First-principles data

Formula & Space group & Case & Method & Remark & Electron affinity (EA) [eV] & measured \\
\hline
trigonal ordered Cd0.5Hg0.5S0.5Te0.5(11-20) surface & No. 156 & slab thickness = 6.6 Å & PBE & - & 4.13 & - \\
monoclinic ordered GeS0.5Te0.5(010) surface & No. 8 & slab thickness = 6.0 Å & PBEsol & - & 4.23 & - \\
CdZnSSe & P3m1 & (11-20) surface, 8.2 Å film & PBE0@PBE & - & 3.55 & - \\
MoW2Te3Se3 & - & sheet & r2SCAN & doubtful & 3.92 & - \\
tetragonal MgBaGe(100) surface & No. 129 & slab thickness = 4.6 Å & PBEsol & - & 1.81 & - \\
ZrTiO4 & P2/c & (001) surface, 10.2 Å film & PBEsol & - & 3.83 & - \\
TiO2(B) & No. 12 & (110) face, slab thickness = 10.6 Å & PBEsol+U & - & 4.08 & TiO2 (phase not stated): electron affinity 4.8 eV (single crystal, (110) face, derived from measured work function minus bulk Fermi level depth, UPS and conductivity) \\
HfO2 & Pca21 & (100) surface, 10.4 Å film & HSE06@PBE & - & 2.52 & HfO2 (phase not stated): electron affinity 2.5 eV \\